monoclinic NbFeO₄ (P2/c) / mBJ / magnetic moment per atom: 0.83 μB/atom
Mg2In3MnS8 (R-3m), at 0.5 GPa / HSE06 hybrid DFT / magnetic moment per atom: 0.29 μB/atom
tetragonal AuRhMn (P4/nmm) / LDA (VWN) / magnetic moment per atom: 1.18 μB/atom
tetragonal AlNi₂Mn (P4/mmm) / EV93 / magnetic moment per atom: 1.08 μB/atom
tetragonal Ni₉Mn₂Hf (P4/mmm), +1.5% [100] uniaxial strain / r2SCAN+rVV10 / magnetic moment per atom: 0.94 μB/atom
trigonal MnMgTeO₆ (P312), pressurized to 4 GPa / mTASK (remark: not the ground state) / magnetic moment per atom: 0.33 μB/atom
monoclinic In₄Fe₃ (C2/m) / DFT (PBEsol) / magnetic moment per atom: 0.00 μB/atom
CrPt2 (Cm) / HSE06 hybrid DFT / magnetic moment per atom: 1.35 μB/atom